DFT results

## 4H-silicon carbide, O_C-P_Si pair, 4H polytype, charge +2, spin 1/2, on the hexagonal site of C and the quasi-cubic site of Si, about Cs symmetry, nucleus: Si with 4 C at 1.87 to 1.91 Å, 2.91 Å from the atom with the most spin
HSE06 hybrid DFT results
remark: the isotropic part lacks core polarization
²⁹Si principal hyperfine coupling constant (smallest in magnitude): -29.1 MHz
²⁹Si principal hyperfine coupling constant (intermediate in magnitude): -29.9 MHz
largest-magnitude principal value of the ²⁹Si hyperfine tensor: -41.6 MHz

## diamond cubic silicon in Fd-3m, Ta_i center, charge +1, spin 1, about C3v symmetry, nucleus: Si with 4 Si at 2.33 to 2.46 Å and 1 Ta at 2.44 Å, 2.44 Å from the atom with the most spin
HSE06 hybrid DFT results
remark: the ground state is unsure; sensitive to the k-mesh; the isotropic part lacks core polarization
²⁹Si principal hyperfine coupling constant (smallest in magnitude): 10.1 MHz
²⁹Si principal hyperfine coupling constant (intermediate in magnitude): 10.3 MHz
largest-magnitude principal value of the ²⁹Si hyperfine tensor: 10.3 MHz